Computed values

Ti5Ga3O (space group #193) was studied in r²SCAN, where its log moment slope with log volume equals 3.47 and its hydrostatic bulk modulus equals 146 GPa. Hf2NbFe (space group P4/mmm) was studied in r²SCAN, where its log moment slope with log volume equals 2.81 and its hydrostatic bulk modulus equals 138 GPa. Within r²SCAN, MoIrSi (space group #62) is found to have a log moment slope with log volume of 1.82 and a hydrostatic bulk modulus of 273 GPa. Within r²SCAN, Mn2Co2Ni2InAl (space group P-4m2) is found to have a log moment slope with log volume of 0.43 and a hydrostatic bulk modulus of 160 GPa. MnPd5Al (space group #123) was studied in r²SCAN, where its log moment slope with log volume equals 0.24 and its hydrostatic bulk modulus equals 148 GPa. La5Sn2Te2 (space group #64) was studied in r2SCAN+rVV10, where its log moment slope with log volume equals 2.63 and its hydrostatic bulk modulus equals 53.2 GPa. Within r²SCAN, ScZrTi (space group #164) is found to have a log moment slope with log volume of 0.49 and a hydrostatic bulk modulus of 82.6 GPa. Within r2SCAN+rVV10, VSbTe4 (space group #12) is found to have a log moment slope with log volume of 0.25 and a hydrostatic bulk modulus of 26.7 GPa. AgScCr2O7 (space group #5) was studied in r2SCAN+U, where its log moment slope with log volume equals -0.19 and its hydrostatic bulk modulus equals 95.4 GPa. FePd5S (space group P4/mmm) was studied in r²SCAN, where its log moment slope with log volume equals 0.27 and its hydrostatic bulk modulus equals 163 GPa. Fe5Sn (space group #12) was studied in r²SCAN, where its log moment slope with log volume equals 0.58 and its hydrostatic bulk modulus equals 154 GPa. ScHf2Fe4Ge4 (space group #71) was studied in r²SCAN, where its log moment slope with log volume equals 1.18 and its hydrostatic bulk modulus equals 136 GPa. ZnCo(HPO3)2·5H2O (space group #2) was studied in r2SCAN+U, where its log moment slope with log volume equals -0.01 and its hydrostatic bulk modulus equals 26.3 GPa. Within r2SCAN+rVV10, BaMnSe3 (space group #15) is found to have a log moment slope with log volume of 0.38 and a hydrostatic bulk modulus of 43.3 GPa. Ba8Ag2As (space group #8) was studied in r²SCAN, where its log moment slope with log volume equals 0.47 and its hydrostatic bulk modulus equals 9.5 GPa. Within r²SCAN, YSc2Sn (space group #63) is found to have a log moment slope with log volume of 0.66 and a hydrostatic bulk modulus of 64.9 GPa.